Calculated properties

hybrid DFT (HSE06) run on Hf_Si defect near the orthorhombic Hf₀.₅Zr₀.₅O₂(100)/amorphous SiO₂ interface, within a-SiO₂, 1.0 Å beyond interface 2, first shell of 5 O (remark: one site in one model; a metastable level; this method missed its lab check) finished: ε_vert(+1 → 0) − E_VBM(orthorhombic Hf₀.₅Zr₀.₅O₂) = 3.21 eV, energy gained by relaxing the defect in charge state 0 from the geometry of charge state +1 = 1.93 eV, ε_vert(0 → +1) − E_VBM(orthorhombic Hf₀.₅Zr₀.₅O₂) = -0.05 eV, energy gained by relaxing the defect in charge state +1 from the geometry of charge state 0 = 1.33 eV, 1D configuration coordinate offset ΔQ, charge states +1/0 = 4.2 amu^½ Å